formula & space group & case & functional & molecular adsorption energy of H$_{2}$O with the functional used [eV] \\
\hline
HfVO$_{4}$(010) & C2/m, #12 & - & r2SCAN & -1.11 \\
GeSiS4 & I-4 & (110) surface & r2SCAN+rVV10 & -0.92 \\
MnPdO$_{4}$(11-1) & P2$_{1}$/c, #14 & - & r2SCAN & -1.18 \\